Computed values

Calculations on a (100)-oriented surface of W$_{7}$Ag (space group Cmmm) (4.7 Å film) with DFT (PBEsol) yield a mean density of states in a window of roughly ±0.2 eV centred on E$_{F}$ of 0.772 states/eV per atom.
Calculations on a (11$\bar{2}$0)-oriented surface of SmTlSe$_{2}$ (space group R$\bar{3}$m) (4.2 Å film) with DFT (r2SCAN) yield a maximum spin magnetic moment on a single atom of 5.089 Bohr magnetons.